First-principles data

1. single Rh adatom on a (1×1) Rh monolayer on Cu(111): transition-state theory on PBEsol (remark: not checked against measurements; the added element's arrangement is assumed; the prefactor is assumed, and may be tenfold off) hopping rate per path in the easiest direction at 25 °C 2.9e+11 s⁻¹
2. unsupported (110) nanosheet comprising 6 cationic layers of t-ZrO₂ (P42/nmc), indexed with a = 3.6 Å, b = 3.6 Å, c = 5.2 Å, clean slab biaxially strained by +3%, symmetry fixed: r2SCAN+rVV10 (remark: this method missed its lab check; keeps its phase only while its symmetry is held) percentage change from bulk in the separation of cation layers 1 and 2 (labelled from the surface inwards, mean of upper and lower faces) 2.0 %, percentage change from bulk in the separation of cation layers 2 and 3 (labelled from the surface inwards, mean of upper and lower faces) 1.1 %, percentage change from bulk in the separation of cation layers 3 and 4 (labelled from the surface inwards, mean of upper and lower faces) 0.8 %
3. MoO(CH₃)Cl(a) → Mo(CH₃)Cl(a) + O(a) on the Mo(110) facet: harmonic transition-state theory on RPBE//rev-vdW-DF2 base-10 logarithm of the forward reaction rate constant in s⁻¹ at 200 °C 12.5, base-10 logarithm of the forward reaction rate constant in s⁻¹ at 300 °C 12.6, base-10 logarithm of the forward reaction rate constant in s⁻¹ at 400 °C 12.8, log10 of the reverse rate constant in s⁻¹ at 300 °C, per site at unit coverages 4.7
4. a-SiO₂ (4.1 OH/nm²), reaction O-H* + MoO2Cl2 → O-MoO2Cl* + HCl at a full inhibitor layer of butanoic acid (bound by nPrCOOH + OH* → C4H7O2* + H2O; 3.4 per nm²), cell footprint 1.45 nm², gas pressure set to 10 Pa: transition-state theory on HSE06-D3(BJ)//r2SCAN+rVV10 (remark: not checked against measurements; an unconfirmed saddle; one patch of a glass that a learned potential made; the slab has a lower form; with estimated vibrations) Arrhenius parameter Ea for the rate constant from the adsorbed state at 400 °C 1.73 eV, log10 of the forward rate constant from the adsorbed state (s⁻¹) at 400 °C 0.2, log10 of the reverse rate constant in s⁻¹ at 400 °C 12.1, log10 of the reactive sticking coefficient at 400 °C -11.4
5. gas-phase reaction Ru(C2H5)Cp(CO) + Si(NH2)4 → RuH(NHSi(NH2)3)(C2H5)Cp(CO), second reactant: a molecular model of an amino group; surface modeled: silicon nitride: r2SCAN-D4//ωB97X-D3(BJ) (remark: not checked against measurements) enthalpy of activation at 298 K (singlet pathway, from separated reactants) 65.4 kJ/mol
6. cubic AlRh (space group #221), (100)-oriented surface, slab thickness 17.9 Å, stepped cleavage surface, lateral cell dimensions 4.21 × 4.21 Å, Rh at depth 1.28 Å from the uppermost atom: r²SCAN (remark: r2SCAN probably overstates the clean faces' magnetism) Bader effective charge Q -1.88 e, minimum Rh-Al distance 2.463 Å
7. Cu₂O(100) surface bearing 5.6 bridging OH groups per nm², representing the native oxide of copper, reaction O-H* + MoCp2H2 → O-MoH(C5H5)2* + H2 (MoCp2H2 = bis(cyclopentadienyl)dihydridomolybdenum), cell footprint 1.43 nm²: rev-vdW-DF2//r2SCAN+rVV10 (remark: not checked against measurements) reaction energy to the fully separated products, referenced to the separated reactants -0.15 eV
8. gas-phase dissociative electron attachment e⁻ + Si(NHMe) → Si + NHMe⁻: PBE0-D3(BJ)//ωB97X-D3(BJ) (remark: not checked against measurements) thermodynamic threshold (T = 0 K) 3.83 eV